Mn2CoRu3Sn2 [Fmmm, #69] by AM05 → near-Fermi-level density of states (DOS, window half-width ≈ 0.4 eV) 0.690 states/eV per atom, spin polarization around the Fermi energy 44.01 %, largest on-site spin moment 3.261 μB
Ir2AsPO8 [Imm2, #44] by vdW-DF-cx (remark: doubtful: the cell isn't fully relaxed) → near-Fermi-level density of states (DOS, window half-width ≈ 0.4 eV) 0.409 states/eV per atom, spin polarization around the Fermi energy 0.05 %, largest on-site spin moment 0.337 μB
Hf4SbAs3Bi4 [I4mm, #107] by revTPSS (remark: doubtful) → near-Fermi-level density of states (DOS, window half-width ≈ 0.4 eV) 0.233 states/eV per atom
cobalt distannide (CoSn2) [I4/mcm, #140] by SCAN+rVV10 → near-Fermi-level density of states (DOS, window half-width ≈ 0.4 eV) 0.491 states/eV per atom
Zr3N [P6322, #182] by HSE12s → near-Fermi-level density of states (DOS, window half-width ≈ 0.4 eV) 0.433 states/eV per atom
CoNi2MgC [P4/mmm] by HSE06 (remark: doubtful: the cells may be in different spin or electronic states, so their differences needn't come from the stated change) → near-Fermi-level density of states (DOS, window half-width ≈ 0.4 eV) 0.334 states/eV per atom, mixing enthalpy with respect to Pm-3m Co3MgC and Pm-3m Ni3MgC 48.73 meV per atom
TiSi5Mo2Ru4 [I4/mmm, #139] by HISS → near-Fermi-level density of states (DOS, window half-width ≈ 0.4 eV) 0.365 states/eV per atom
LaRuCoB2 [I-4m2] by AM05 → near-Fermi-level density of states (DOS, window half-width ≈ 0.4 eV) 0.475 states/eV per atom
NbV2Al [I4/mmm, #139] by GGA-PBEsol → near-Fermi-level density of states (DOS, window half-width ≈ 0.4 eV) 0.840 states/eV per atom, modulus of rigidity (Hill average) 56.64 GPa, E_VRH 152.1 GPa, max. Γ phonon freq. (computed cell) 358.5 cm⁻¹, mixing enthalpy with respect to P4/mmm V3Al and P4/mmm Nb3Al 56.95 meV per atom, νH 0.343
MoWGe4 [Cmmm, #65] by LDA → near-Fermi-level density of states (DOS, window half-width ≈ 0.4 eV) 0.262 states/eV per atom
LiPd2Au9 [P-3m1] by HISS → near-Fermi-level density of states (DOS, window half-width ≈ 0.4 eV) 0.237 states/eV per atom
4Ha-tantalum diselenide by r2SCAN+D3(BJ) → near-Fermi-level density of states (DOS, window half-width ≈ 0.4 eV) 0.634 states/eV per atom
Zr8CuRuRh2 [I4/mmm] by SOGGA11 → near-Fermi-level density of states (DOS, window half-width ≈ 0.4 eV) 0.823 states/eV per atom
Sn11C [P3m1] by HSEsol → near-Fermi-level density of states (DOS, window half-width ≈ 0.4 eV) 0.152 states/eV per atom
Cu8SnSi [P4/m, #83] by optB86b-vdW (remark: doubtful) → near-Fermi-level density of states (DOS, window half-width ≈ 0.4 eV) 0.262 states/eV per atom
AuZn [Pmma, #51], using the AuAg cell parameters by LDA → near-Fermi-level density of states (DOS, window half-width ≈ 0.4 eV) 0.321 states/eV per atom